- (-111)-oriented monoclinic HfO2 after surface hydroxylation (2.3 × 10¹⁴ terminal and 2.3 × 10¹⁴ bridging OH groups/cm²), Hf atom (in HfI2; bonded to 2 I, and to 3 O of the surface) of the adsorbed product of the step O-H* + O-HfI3* → (O)2HfI2* + HI (earlier: HfI4 binds at O-H and loses I as HI), coverage 0.76 per nm²: HSE06 ΔSCF on r²SCAN+rVV10 geometries (remark: its lab check passed, but had no case like this; the product may have lower forms; less sure for a transition metal in a compound) XPS chemical shift of Hf 4f7/2 from the substrate component -0.24 eV
- α-cristobalite SiO2(101) surface with 4.9 single silanol groups per nm², Hf atom (in Cl3H3HfO4Ta; bonded to 2 O and 3 Cl, and to O of the surface) of the adsorbed product of the step Ta-O-H* + HfCl4 → Ta-O-HfCl3* + HCl (earlier: TaCl5 binds at O-H and loses Cl as HCl, then H2O replaces the grafted group's Cl with OH, releasing HCl (four times)), coverage 0.61 per nm²: PBEsol ΔSCF on r²SCAN+rVV10 geometries (remark: not checked against measurements; the product may have lower forms; less sure for a transition metal in a compound) Hf 4f7/2 binding energy shift relative to Hf bonded to 4 Cl in gas-phase HfCl4 -1.43 eV
- (0001) face of AlN with three quarters of its outermost aluminum atoms bound to OH and the remainder to H2O, Hf atom (bonded to 4 Cl, and to 3 O of the surface) of intact adsorbed HfCl4, coverage 1.00 per nm²: HSE06 ΔSCF on r²SCAN+rVV10 geometries (remark: not checked against measurements; the slab has an unscreened polarization field; the surface is metastable, as it has a lower form; at best metastable, as a reacted form is lower; a bond of the surface opens; less sure for a transition metal in a compound) Hf 4f7/2 binding energy shift relative to Hf bonded to 4 Cl in gas-phase HfCl4 -2.40 eV
- gaseous tetrakis(tert-butoxo)hafnium (Hf(OtBu)4), Hf atom (bonded to 4 O), isolated molecule: r²SCAN ΔSCF on r²SCAN+rVV10 geometries (remark: its lab check passed, but lacked some of these elements; less sure for a transition metal in a compound) Hf 4f7/2 binding energy shift relative to Hf bonded to 4 Cl in gas-phase HfCl4 -3.19 eV, initial-state part of BE(Hf 4f7/2) − BE(4f7/2 of Hf bonded to 4 Cl in HfCl4 gas) -3.15 eV, final-state contribution to the Hf 4f7/2 core-level shift relative to Hf bonded to 4 Cl in gas-phase HfCl4 -0.04 eV